[DFT-r2SCAN] orthorhombic Mn₂Fe₂O₅ (space group Cmcm): magnetic moment = 0.0 Bohr magnetons per atom
[DFT-r2SCAN] cubic MgTiCu₂ (space group Fm3̄m): magnetic moment = 0.0 Bohr magnetons per atom
[r2SCAN+D4] monoclinic N₃SO₂F (space group Cc): magnetic moment = 0.0 Bohr magnetons per atom
[DFT-HSE06] LiBi2SbO6 (space group P21/c): magnetic moment = 0.0 Bohr magnetons per atom
[r2SCAN+rVV10] monoclinic Zn₂MnPd₂O₈ (space group C2/m): magnetic moment = 0.0 Bohr magnetons per atom
[DFT-PBE] triclinic BAs₂O₄F (space group P1): magnetic moment = 0.0 Bohr magnetons per atom
[DFT-r2SCAN] Li2Ba2Cd15 (space group R-3m): magnetic moment = 0.0 Bohr magnetons per atom
[DFT-PBE] monoclinic MgCr₂O₇ (space group C2): magnetic moment = 0.0 Bohr magnetons per atom
[r2SCAN+U] orthorhombic Fe₃O₅(OH) (space group Cmc2₁): magnetic moment = 0.0 Bohr magnetons per atom
[DFT-r2SCAN] trigonal Tm₂TeS₂ (space group P3̄m1) (remark: 4f moments left out): magnetic moment = 0.0 Bohr magnetons per atom
[r2SCAN+rVV10] triclinic TlSnSbSe₃ (space group P1̄): magnetic moment = 0.0 Bohr magnetons per atom
[r2SCAN+U] orthorhombic CrO(OH) (space group Pnma): magnetic moment = 0.8 Bohr magnetons per atom
[DFT-r2SCAN] rhombohedral Fe₃Os₂ (space group R3̄m): magnetic moment = 0.5 Bohr magnetons per atom
[DFT-r2SCAN] Mn2NiGe2 (space group Pmma): magnetic moment = 1.3 Bohr magnetons per atom
[DFT-r2SCAN] hexagonal Ta₂VNi₃ (space group P6₃/mmc): magnetic moment = 0.2 Bohr magnetons per atom
[DFT-PBE] monoclinic Na₂PdO₃ (space group C2/m): magnetic moment = 0.0 Bohr magnetons per atom
[DFT-r2SCAN] rhombohedral La₄Pt₂Cd₂As₅ (space group R3̄m): magnetic moment = 0.0 Bohr magnetons per atom
[DFT-r2SCAN] ZrNbN (space group P4/nmm): magnetic moment = 0.0 Bohr magnetons per atom
[DFT-r2SCAN] triclinic Rb₂VO₂(AsO₄) (space group P1̄): magnetic moment = 0.0 Bohr magnetons per atom
[DFT-r2SCAN] monoclinic Cu₃Mo₂Cl₉ (space group Cm): magnetic moment = 0.4 Bohr magnetons per atom
[r2SCAN+D3] ZrI2 (space group P31m): magnetic moment = 0.0 Bohr magnetons per atom
[DFT-r2SCAN] tetragonal CaLaCoO₄ (space group P4/mmm) (remark: the magnetic order is undecided): magnetic moment = 0.0 Bohr magnetons per atom
[DFT-r2SCAN] Rh2IrPt (space group P-6m2): magnetic moment = 0.0 Bohr magnetons per atom
[r2SCAN+U] Mn2FeF7 (space group C2/m): magnetic moment = 0.5 Bohr magnetons per atom